Relaxed structures from a DFT study of C on As's site at the As core of the 90° Shockley partial in BAs (F-43m)

They can include metastable forms and reference structures, such as a clean host or a free molecule. Learned potentials proposed many of the starting structures, and made any amorphous part.

The defect in the dipole's cell (As287B288C, charge -1), relaxed in r2SCAN:
576
Lattice="16.5858 -16.6472 0.0114 18.557 16.6472 -0.0169 0 0 13.5337" pbc="T T T"
As 17.327 -14.206 0.021
B 19.239 -13.495 0.022
As 13.284 -11.448 0.015
As 19.154 -11.423 0.015
B 15.237 -10.741 0.017
B 21.072 -10.701 0.01
As 9.282 -8.68 0.016
As 15.204 -8.657 0.013
As 21.045 -8.648 0.007
B 17.163 -7.966 0.013
As 17.183 -5.889 0.013
As 22.994 -5.914 0.003
B 24.933 -5.257 0.013
B 7.255 -5.17 0.009
B 13.266 -5.174 0.008
B 19.147 -5.203 0.009
As 7.188 -3.077 0.002
As 13.345 -3.086 0.009
As 19.233 -3.128 0.011
B 21.206 -2.451 0
B 3.205 -2.429 0.022
B 15.361 -2.413 0.01
As 15.577 -0.337 0.023
B 0.979 0.353 0.03
B 17.563 0.352 0.005
As 17.794 2.424 0.009
As 29.992 2.355 0.004
As 6.493 2.492 0.005
As 12.063 2.559 0.023
B 25.824 3.013 0.034
B 19.784 3.117 0.006
B 31.93 3.119 0.006
B 14 3.185 0.009
As 25.848 5.13 0.018
As 14.073 5.237 0.008
As 19.888 5.193 0.007
B 27.839 5.844 0.004
B 16.018 5.907 0.006
B 21.872 5.874 0.009
As 16.048 7.967 0.005
As 21.904 7.96 0.006
B 12.177 8.686 -0.005
B 17.99 8.661 0.002
B 23.873 8.653 0.01
As 12.157 10.745 -0.004
As 17.969 10.732 0
As 23.857 10.751 0.003
B 14.095 11.376 0.003
B 19.907 11.432 0
As 19.826 13.509 -0.002
As 2.983 -0.338 0.063
B 6.741 0.396 0.077
As 27.22 -0.658 0.347
B 11.605 0.574 0.297
B 9.952 0.569 0.991
As 29.478 -0.572 1.536
As 9.328 2.546 1.525
B 10.281 -5.123 1.649
As 10.304 -3.005 1.59
B 7.364 5.971 1.642
As 14.403 -14.22 1.706
B 16.331 -13.503 1.711
As 16.237 -11.43 1.707
As 22.042 -11.395 1.692
B 12.255 -10.786 1.705
B 18.173 -10.731 1.706
As 12.237 -8.673 1.699
As 18.14 -8.659 1.703
As 23.935 -8.646 1.678
B 8.29 -7.964 1.709
B 14.213 -7.969 1.706
B 20.083 -7.961 1.7
B 25.876 -7.998 1.694
As 25.878 -5.971 1.7
As 14.232 -5.874 1.706
As 20.102 -5.896 1.7
As 8.29 -5.838 1.697
B 16.216 -5.193 1.706
B 22.053 -5.219 1.694
As 27.8 -3.303 1.723
As 22.145 -3.154 1.684
As 4.237 -3.103 1.716
As 16.301 -3.112 1.709
B 29.7 -2.596 1.695
B 24.114 -2.498 1.686
B 6.195 -2.364 1.728
B 12.39 -2.351 1.683
B 18.292 -2.427 1.701
As 18.487 -0.353 1.693
As 24.251 -0.418 1.674
B 20.489 0.339 1.667
B 33.218 0.34 1.676
B 14.698 0.369 1.726
As 14.899 2.446 1.703
As 20.746 2.409 1.691
As 3.64 2.455 1.706
B 28.872 2.969 1.695
B 16.863 3.128 1.702
B 22.783 3.071 1.691
B 5.517 3.196 1.687
B 11.178 3.314 1.683
As 28.828 5.111 1.692
As 16.963 5.2 1.698
As 22.859 5.163 1.696
As 11.203 5.319 1.69
B 24.86 5.831 1.717
B 18.926 5.891 1.697
B 13.136 5.956 1.691
As 13.148 7.999 1.692
As 18.962 7.968 1.696
As 24.877 7.953 1.703
B 15.086 8.662 1.697
B 20.921 8.662 1.696
As 15.066 10.713 1.695
As 20.905 10.746 1.694
B 16.984 11.419 1.691
B 22.86 11.456 1.695
As 16.888 13.486 1.671
B 18.806 14.198 1.681
As 18.605 16.289 1.692
B 27.812 -5.321 1.753
As 12.731 -0.279 1.768
B 3.96 0.376 1.767
As 26.747 2.284 1.76
As 6.03 -0.265 1.867
B 26.212 0.24 1.9
As 9.846 -0.234 3.027
B 8.349 3.281 3.248
B 9.404 -2.296 3.29
As 32.271 -0.388 3.34
B 23.316 0.296 3.339
B 30.23 0.299 3.308
As 8.331 5.303 3.313
As 17.33 -14.206 3.402
B 19.24 -13.492 3.406
As 13.281 -11.453 3.395
As 19.152 -11.425 3.398
B 15.236 -10.745 3.397
B 21.072 -10.72 3.391
As 9.28 -8.686 3.397
As 15.205 -8.662 3.395
As 21.041 -8.663 3.39
B 11.25 -7.955 3.386
B 17.164 -7.969 3.394
B 22.972 -7.98 3.377
As 17.186 -5.892 3.394
As 22.979 -5.941 3.385
As 11.258 -5.834 3.369
B 24.921 -5.318 3.389
B 13.254 -5.158 3.398
B 19.149 -5.203 3.391
B 7.306 -5.11 3.398
As 24.942 -3.301 3.39
As 30.633 -3.213 3.405
As 13.313 -3.061 3.408
As 19.24 -3.131 3.386
As 7.293 -2.972 3.392
B 3.186 -2.434 3.397
B 15.347 -2.405 3.406
B 21.211 -2.448 3.378
As 21.363 -0.373 3.369
As 2.965 -0.341 3.413
As 15.558 -0.33 3.441
B 0.987 0.354 3.387
B 11.79 0.4 3.442
B 17.57 0.353 3.41
As 17.799 2.425 3.394
As 23.72 2.354 3.41
As 29.964 2.374 3.372
As 12.025 2.488 3.371
As 6.469 2.559 3.393
B 19.793 3.114 3.387
B 31.923 3.112 3.375
B 13.974 3.151 3.389
As 25.846 5.113 3.429
As 14.059 5.22 3.385
As 19.893 5.194 3.387
B 27.84 5.831 3.393
B 16.01 5.894 3.388
B 21.88 5.875 3.387
B 10.25 5.974 3.376
As 10.251 7.998 3.387
As 16.043 7.957 3.386
As 21.912 7.969 3.386
B 12.194 8.645 3.401
B 17.985 8.656 3.386
B 23.889 8.671 3.39
As 12.187 10.674 3.42
As 17.966 10.728 3.382
As 23.883 10.784 3.384
B 14.101 11.381 3.397
B 19.902 11.427 3.383
As 19.814 13.502 3.375
B 15.929 14.177 3.375
B 26.837 -2.604 3.474
B 25.821 2.986 3.467
B 6.922 0.563 3.694
As 26.527 -0.606 3.793
B 8.568 0.559 4.402
As 24.241 -0.569 4.927
As 9.188 2.525 4.926
As 10.291 -3.004 5.04
B 33.217 0.342 5.044
B 7.371 5.957 5.03
As 14.391 -14.221 5.088
B 16.324 -13.509 5.093
As 16.232 -11.434 5.091
As 22.038 -11.388 5.091
B 12.28 -10.753 5.088
B 18.17 -10.736 5.09
As 12.253 -8.656 5.078
As 18.136 -8.664 5.087
As 23.938 -8.65 5.066
B 8.289 -7.971 5.09
B 14.222 -7.96 5.085
B 20.077 -7.971 5.083
B 25.875 -7.984 5.089
As 25.876 -5.954 5.098
As 14.241 -5.872 5.083
As 20.093 -5.91 5.084
As 8.289 -5.846 5.085
B 27.812 -5.306 5.124
B 16.224 -5.192 5.085
B 22.039 -5.241 5.078
B 10.274 -5.125 5.066
As 22.098 -3.192 5.079
As 4.213 -3.122 5.084
As 16.316 -3.115 5.087
B 24.04 -2.581 5.075
B 29.662 -2.513 5.087
B 6.151 -2.368 5.082
B 18.311 -2.426 5.084
B 12.34 -2.345 5.12
As 18.504 -0.352 5.092
As 29.48 -0.42 5.052
B 20.486 0.342 5.073
B 3.839 0.371 5.119
B 14.58 0.378 5.146
As 14.883 2.449 5.091
As 20.736 2.414 5.083
As 3.635 2.46 5.088
B 16.859 3.124 5.083
B 22.756 3.089 5.084
B 28.953 3.078 5.094
B 5.52 3.215 5.09
B 11.127 3.182 5.059
As 11.175 5.241 5.064
As 16.96 5.198 5.081
As 22.85 5.174 5.084
As 28.878 5.167 5.082
B 24.85 5.844 5.1
B 13.119 5.907 5.082
B 18.925 5.887 5.079
As 13.144 7.955 5.089
As 18.96 7.964 5.078
As 24.873 7.958 5.085
B 15.083 8.639 5.079
B 20.919 8.655 5.078
As 15.071 10.692 5.078
As 20.9 10.739 5.074
B 16.988 11.415 5.075
B 22.851 11.443 5.074
As 16.916 13.488 5.069
B 18.828 14.198 5.071
As 18.625 16.29 5.059
As 27.8 -3.278 5.158
As 5.794 -0.286 5.172
As 12.499 -0.255 5.241
As 26.988 2.333 5.164
B 27.53 0.292 5.323
As 8.674 -0.264 6.406
B 9.133 -2.327 6.664
As 21.445 -0.382 6.733
As 32.352 -0.38 6.747
B 23.501 0.296 6.708
B 30.412 0.299 6.714
As 23.759 2.364 6.749
B 8.346 3.26 6.66
As 8.322 5.287 6.717
As 17.326 -14.206 6.79
B 19.239 -13.496 6.789
As 13.286 -11.445 6.783
As 19.154 -11.424 6.783
B 15.239 -10.739 6.784
B 21.071 -10.702 6.778
As 9.282 -8.682 6.783
As 15.205 -8.656 6.78
As 21.044 -8.648 6.776
B 11.256 -7.965 6.768
B 17.165 -7.965 6.78
B 22.981 -7.962 6.761
As 11.272 -5.855 6.75
As 17.185 -5.888 6.78
As 22.995 -5.914 6.773
B 24.941 -5.26 6.792
B 7.255 -5.17 6.776
B 13.266 -5.174 6.775
B 19.151 -5.202 6.777
As 24.98 -3.209 6.807
As 30.637 -3.23 6.763
As 7.186 -3.077 6.769
As 13.346 -3.086 6.775
As 19.243 -3.128 6.781
B 21.223 -2.451 6.777
B 3.203 -2.429 6.793
B 15.362 -2.412 6.775
As 2.982 -0.338 6.832
As 15.578 -0.337 6.789
B 0.979 0.352 6.8
B 6.74 0.395 6.844
B 17.565 0.352 6.772
As 17.794 2.424 6.776
As 29.996 2.369 6.783
As 6.491 2.49 6.772
As 12.063 2.559 6.792
B 25.83 2.995 6.81
B 19.785 3.116 6.773
B 31.936 3.124 6.777
B 13.999 3.187 6.779
As 25.852 5.121 6.786
As 14.072 5.239 6.781
As 19.889 5.192 6.773
B 27.841 5.839 6.772
B 16.018 5.906 6.774
B 21.873 5.872 6.775
B 10.249 5.952 6.753
As 10.252 7.983 6.763
As 16.048 7.966 6.775
As 21.904 7.959 6.772
B 12.19 8.645 6.783
B 17.989 8.661 6.771
B 23.874 8.652 6.776
As 12.18 10.682 6.803
As 17.97 10.733 6.77
As 23.856 10.75 6.769
B 14.103 11.371 6.762
B 19.907 11.432 6.768
As 19.823 13.508 6.772
B 15.933 14.175 6.76
B 26.918 -2.594 6.908
B 11.605 0.575 7.064
As 27.221 -0.603 7.184
B 9.951 0.568 7.759
As 29.493 -0.572 8.306
As 9.328 2.546 8.293
As 23.936 -8.644 8.447
B 10.281 -5.123 8.415
As 10.304 -3.005 8.356
B 12.39 -2.351 8.449
B 20.493 0.339 8.437
B 7.364 5.972 8.41
As 14.404 -14.219 8.479
B 16.331 -13.503 8.481
As 16.237 -11.43 8.475
As 22.042 -11.395 8.46
B 12.256 -10.786 8.474
B 18.174 -10.731 8.474
As 12.237 -8.673 8.466
As 18.141 -8.659 8.47
B 8.29 -7.964 8.475
B 14.213 -7.969 8.473
B 20.084 -7.96 8.469
B 25.878 -7.995 8.465
As 25.881 -5.968 8.481
As 14.232 -5.874 8.473
As 20.103 -5.896 8.469
As 8.29 -5.838 8.463
B 27.814 -5.313 8.526
B 16.216 -5.193 8.472
B 22.055 -5.218 8.468
As 22.148 -3.152 8.482
As 4.237 -3.103 8.484
As 16.301 -3.112 8.474
B 29.702 -2.598 8.463
B 24.118 -2.496 8.513
B 6.195 -2.364 8.496
B 18.293 -2.427 8.468
As 18.489 -0.353 8.459
As 24.261 -0.417 8.462
As 12.731 -0.279 8.534
B 33.219 0.341 8.455
B 3.96 0.376 8.535
B 14.697 0.369 8.492
As 14.899 2.446 8.47
As 20.747 2.409 8.458
As 3.64 2.455 8.474
B 28.872 2.971 8.476
B 16.864 3.128 8.469
B 22.784 3.071 8.461
B 5.517 3.197 8.454
B 11.178 3.314 8.452
As 28.828 5.112 8.463
As 16.963 5.2 8.465
As 22.859 5.163 8.464
As 11.203 5.319 8.463
B 24.86 5.831 8.483
B 18.926 5.891 8.464
B 13.137 5.955 8.473
As 13.149 7.999 8.486
As 18.962 7.968 8.463
As 24.877 7.952 8.468
B 15.086 8.662 8.466
B 20.921 8.662 8.462
As 15.066 10.713 8.467
As 20.905 10.746 8.462
B 16.984 11.419 8.461
B 22.86 11.456 8.462
As 16.887 13.485 8.468
B 18.806 14.198 8.465
As 18.606 16.289 8.467
As 27.804 -3.293 8.639
As 6.03 -0.265 8.634
As 26.746 2.287 8.557
B 26.217 0.237 8.74
As 9.846 -0.234 9.795
B 8.35 3.285 10.016
B 22.974 -7.976 10.146
As 11.258 -5.833 10.135
B 9.405 -2.296 10.057
As 21.362 -0.372 10.14
As 32.256 -0.39 10.115
B 23.318 0.297 10.118
B 30.211 0.283 10.093
As 12.026 2.487 10.139
B 31.919 3.109 10.146
As 8.333 5.308 10.081
B 10.251 5.983 10.146
As 19.817 13.502 10.149
As 17.331 -14.205 10.171
B 19.241 -13.49 10.173
As 13.279 -11.455 10.164
As 19.153 -11.424 10.165
B 15.235 -10.746 10.164
B 21.073 -10.718 10.159
As 9.28 -8.683 10.164
As 15.204 -8.662 10.162
As 21.043 -8.662 10.158
B 11.25 -7.953 10.153
B 17.163 -7.969 10.161
As 17.184 -5.892 10.16
As 22.98 -5.939 10.156
B 24.916 -5.316 10.168
B 13.254 -5.158 10.165
B 19.146 -5.203 10.159
B 7.307 -5.11 10.164
As 25.002 -3.307 10.213
As 30.565 -3.217 10.212
As 13.313 -3.061 10.174
As 19.232 -3.131 10.156
As 7.294 -2.972 10.159
B 3.188 -2.433 10.168
B 15.345 -2.405 10.171
B 21.197 -2.448 10.156
As 2.966 -0.34 10.182
As 15.557 -0.331 10.207
B 0.989 0.355 10.158
B 11.791 0.4 10.209
B 17.569 0.353 10.176
As 17.799 2.426 10.16
As 23.719 2.358 10.183
As 29.96 2.366 10.15
As 6.47 2.562 10.161
B 25.815 3.005 10.245
B 13.975 3.15 10.159
B 19.792 3.115 10.153
As 25.843 5.124 10.198
As 14.06 5.218 10.158
As 19.893 5.194 10.153
B 27.839 5.836 10.162
B 16.01 5.895 10.156
B 21.879 5.877 10.154
As 10.254 8.01 10.16
As 16.043 7.959 10.156
As 21.913 7.97 10.152
B 12.182 8.686 10.19
B 17.985 8.656 10.154
B 23.889 8.672 10.156
As 12.165 10.739 10.229
As 17.965 10.727 10.152
As 23.884 10.785 10.15
B 14.093 11.386 10.157
B 19.901 11.427 10.151
B 15.883 14.176 10.168
B 6.923 0.565 10.461
B 26.977 -2.717 10.566
As 26.549 -0.661 10.63
B 8.569 0.56 11.168
As 24.239 -0.581 11.7
As 9.189 2.526 11.693
As 12.253 -8.655 11.845
As 23.955 -8.625 11.833
B 20.075 -7.972 11.85
B 22.032 -5.244 11.845
B 10.275 -5.125 11.833
As 22.089 -3.196 11.846
As 10.292 -3.004 11.807
B 24.023 -2.593 11.844
B 6.154 -2.368 11.849
As 29.42 -0.472 11.816
B 20.48 0.345 11.839
B 33.21 0.342 11.811
B 16.859 3.124 11.85
B 11.128 3.184 11.826
As 11.175 5.244 11.83
As 16.961 5.198 11.848
As 28.879 5.172 11.849
B 13.117 5.915 11.848
B 18.926 5.887 11.846
B 7.38 5.974 11.798
As 18.961 7.964 11.845
B 15.08 8.645 11.846
B 20.92 8.655 11.845
As 15.062 10.699 11.845
As 20.901 10.738 11.841
B 16.981 11.416 11.842
B 22.852 11.443 11.841
As 16.902 13.488 11.837
B 18.82 14.199 11.838
As 18.62 16.291 11.826
As 14.391 -14.222 11.855
B 16.324 -13.509 11.86
As 16.231 -11.435 11.858
As 22.044 -11.379 11.858
B 12.28 -10.75 11.855
B 18.169 -10.736 11.857
As 18.134 -8.665 11.854
B 8.288 -7.968 11.857
B 14.222 -7.96 11.852
B 25.899 -7.939 11.856
As 14.24 -5.872 11.85
As 20.09 -5.912 11.851
As 25.919 -5.889 11.866
As 8.289 -5.844 11.852
B 16.222 -5.193 11.852
B 27.803 -4.965 11.901
C 27.794 -3.268 11.929
As 4.217 -3.121 11.851
As 16.31 -3.115 11.853
B 29.337 -2.648 11.868
B 18.3 -2.426 11.85
B 12.34 -2.345 11.887
As 18.499 -0.351 11.858
As 5.796 -0.284 11.939
B 3.842 0.373 11.886
B 14.581 0.375 11.912
As 14.884 2.445 11.858
As 20.733 2.416 11.85
As 26.98 2.353 11.931
As 3.638 2.464 11.855
B 22.752 3.094 11.851
B 28.948 3.086 11.861
B 5.524 3.221 11.857
As 22.848 5.178 11.851
B 24.846 5.854 11.867
As 13.139 7.968 11.856
As 24.871 7.963 11.853
As 12.499 -0.255 12.008
B 27.518 0.334 12.097
As 8.675 -0.264 13.172
B 27.05 -2.713 13.362
B 9.134 -2.326 13.431
B 8.347 3.263 13.426
B 11.256 -7.963 13.535
B 22.981 -7.959 13.526
As 11.272 -5.855 13.518
As 25.032 -3.215 13.522
As 30.568 -3.234 13.497
As 21.437 -0.381 13.497
As 32.336 -0.384 13.505
B 23.488 0.296 13.463
B 30.391 0.274 13.461
As 23.756 2.366 13.511
As 8.325 5.292 13.483
B 10.25 5.96 13.517
As 10.254 7.993 13.523
B 15.887 14.174 13.502
